Calculated properties

AgGaTeS in Cc / r²SCAN+rVV10 / formation energy per atom: -0.4 eV per atom